Q: What does DFT-HSE06 give for an As(P) center (6-fold site) in lanthanum cobalt phosphide (LaCo5P3) [#63] (1-in-12 replacement)?
A: The mean density of states in a window of roughly ±0.4 eV centred on EF is 0.372 states/eV per atom.

Q: What does LAK give for an In(Au)^0 center in Sr-Ir-Au-In compound Sr2IrAuIn4 [#38] (periodic cell with 32 atoms)?
A: The mean density of states in a window of roughly ±0.4 eV centred on EF is 0.426 states/eV per atom.

Task: estimate the vdW-DF2 result for Pb substituting for Sb in TiNiSb [F-43m] (1 in 8).
Answer: mean density of states in a window of roughly ±0.4 eV centred on EF 1.463 states/eV per atom

Task: estimate the DFT-PBEsol result for a v(Pt)^0 center in Zr-Pt-Pd compound Zr6PtPd [#200] (periodic cell with 32 atoms).
Answer: mean density of states in a window of roughly ±0.4 eV centred on EF 1.168 states/eV per atom

Q: What does DFT-HSE06 give for Ta substituting for Nb (12-fold site) in Nb5Se4 [I4/m] (1 in 15) (remark: doubtful: the average over energy may be far from the value at the Fermi level itself, and can even change the other way)?
A: The mean density of states in a window of roughly ±0.4 eV centred on EF is 0.404 states/eV per atom.

Task: estimate the TM result for a v(Ta)^0 center in Mg-Ta-Ru-Co compound MgTaRuCo [#216] (periodic cell with 32 atoms).
Answer: mean density of states in a window of roughly ±0.4 eV centred on EF 0.556 states/eV per atom

Task: estimate the SOGGA11 result for Sn substituting for In in Cu5In [P-62m] (1 in 6).
Answer: mean density of states in a window of roughly ±0.4 eV centred on EF 0.304 states/eV per atom

Task: estimate the DFT-HSE06 result for a H(i)^0 center in O8Pd3Sb [#166] (periodic cell with 24 atoms).
Answer: mean density of states in a window of roughly ±0.4 eV centred on EF 0.110 states/eV per atom